At the r²SCAN level, SrCoNiF7 [C2] shows a largest spin moment on one atom of 3.190 μB.

According to r²SCAN, CuMnCrF6 [P-31c] has a largest spin moment on one atom of 4.620 μB.